Calculated properties

crystal & space group & method & result & measured \\
\hline
Y2ZnSi & P21/m & DFT (r2SCAN) & density 4.92 g/cm³; signed distance to the hull of all other phases (positive above) 15 meV atom⁻¹; E$_{coh}$ 4.26 eV/atom; electronic density of states at the Fermi level N(E$_F$) 0.62 per eV per atom & - \\
KSrBP2O8 & Cc & DFT (r2SCAN) & density 3.06 g/cm³; signed distance to the hull of all other phases (positive above) -6 meV atom⁻¹; E$_{coh}$ 5.69 eV/atom & KSrBP2O8 (tetragonal, I-42d): density = 3.1 g/cm³ (calculated from X-ray cell) \\
K$_2$BaCdP$_2$ & Pmc2$_1$, #26 & DFT (r2SCAN) & density 3.74 g/cm³; signed distance to the hull of all other phases (positive above) 16 meV atom⁻¹; E$_{coh}$ 2.64 eV/atom & - \\
chalcopyrite ZnGeSb$_2$ & - & DFT (r2SCAN) & density 5.57 g/cm³; signed distance to the hull of all other phases (positive above) 17 meV atom⁻¹; E$_{coh}$ 2.67 eV/atom & - \\